Simulation summary

Crystal, Space group, Case, Method, Average electron effective mass [m₀]
InGa3Se3S, #156, +2% biaxial (0001) strain at constant perpendicular cell length, PBE+D3(BJ), 0.11